DFT results

Within r2SCAN, the O interstitial solute at the 77° (9 -5 -4 -3)/(-3 8 -5 -7) asymmetric GB in hcp-Ru (number 10 of 116 candidate sites, most stable first, ranked by a machine-learned force field, solute areal density 1.09 nm⁻²) (remark: not checked against measurements) is found to have a segregation energy E_seg, referenced to the lowest-energy site in bulk Ru (negative means segregation is favorable) of -1.96 eV.